Task: estimate the r²SCAN result for Rb2HgGeSe4 (I-42m).
Answer: electron effective mass 0.48 m₀

Task: estimate the LDA result for tetragonal AgNa2AsS4 (I-4).
Answer: electron effective mass 0.29 m₀

Q: What does HISS give for orthorhombic Sr2SiO4 (Fddd)?
A: The electron effective mass is 0.44 m₀.

Task: estimate the HSE06 result for orthorhombic Ni3Fr2Te4 (Fmmm).
Answer: electron effective mass 0.59 m₀

Task: estimate the LDA result for monoclinic Mo2S2SeTe (Cm) (remark: doubtful).
Answer: electron effective mass 0.59 m₀

Q: What does rVV10 give for a 2D sheet of monoclinic MoWSe2Te2 (Cm) (layer count 2)?
A: The electron effective mass is 0.52 m₀.

Task: estimate the MGGAC result for monoclinic ZrSnBr6 (C2/m) (remark: doubtful).
Answer: electron effective mass 1.17 m₀

Q: What does rVV10 give for MnS2O6F2 (P-3) (remark: doubtful)?
A: The electron effective mass is 8.70 m₀.

Q: What does HSEsol give for a 2D sheet of triclinic MgGeF4 (P1) (1-layer) (remark: doubtful)?
A: The electron effective mass is 1.62 m₀.

Task: estimate the MGGAC result for cubic Pt4LuY3Li4Ge4 (P-43m).
Answer: electron effective mass 0.41 m₀

Q: What does TM give for trigonal AlGeP (P3m1)?
A: The electron effective mass is 0.35 m₀.

Q: What does TASK give for orthorhombic Cd2Zn2SSe2Te (Amm2)?
A: The electron effective mass is 0.18 m₀.